Simulation summary

We ran anisotropic Eliashberg theory in PBEsol, with spin-orbit coupling on LiLuTl$_{2}$ [P4/mmm, No. 123] and found that its anisotropic Migdal–Eliashberg critical temperature T$_{c}$ with spin–orbit coupling (SOC) is 0.5 K.